DFT (r2SCAN) run on bixbyite indium(III) oxide, defect pair of Mo substituting for In and Si substituting for In, charge +2, C1 symmetry, local vibrational mode: the 4th highest of 4 found about its light atoms finished: fractional contribution to the mode's kinetic energy from the larger contributor of 2 oxygen atoms 1.70 Å from the defect's silicon = 0.32, kinetic energy distribution (KED) fraction for the more weakly contributing of 2 O atoms located 1.70 Å from the defect Si = 0.25, kinetic energy distribution (KED) fraction for the Si atom in the defect = 0.20, mode kinetic energy fraction on O at 1.68 Å from the defect's Si = 0.06, tilt of the defect Si atom's oscillation direction away from ⟨100⟩ = 16 deg
DFT (r2SCAN) run on 2H-WS2 (P63/mmc), N on S's site next to Nb on W's site, 2H polytype, at the measured lattice, charge 0, Cs symmetry, local vibrational mode: the highest of 5 finished: kinetic energy distribution (KED) fraction for the N atom in the defect = 0.92, polar angle θ of the displacement relative to c (defect N) = 28 deg
DFT (r2SCAN) run on molybdenite (molybdenum disulphide) (P63/mmc), defect pair of Cl substituting for S and an interstitial H atom, 2H polytype, at the measured lattice, charge -1, Cs symmetry, local vibrational mode: the 2nd highest of 4 finished: kinetic energy distribution (KED) fraction for the H atom in the defect = 0.99, polar angle θ of the displacement relative to c (defect H) = 20 deg
DFT (r2SCAN) run on cubic indium phosphide (F-43m), defect pair of Be substituting for In and a P-on-In antisite defect, charge +1, Cs symmetry, local vibrational mode: the 4th highest of 14 found about its light atoms (remark: further local modes may be missing; the cell may be too small) finished: kinetic energy distribution (KED) fraction for the P atom in the defect = 0.60, mode KE fraction on P at 2.27 Å from the defect P (maximum over 2 such atoms) = 0.16, mode KE fraction on a P neighbor at 2.27 Å from the defect P (lower value of 2 such neighbors) = 0.09, fraction of the mode's kinetic energy on one P atom 2.28 Å from the defect P atom = 0.04, fraction of the mode's kinetic energy on one P atom 2.29 Å from the defect P atom = 0.03, tilt of the defect P atom's oscillation direction away from ⟨110⟩ = 14 deg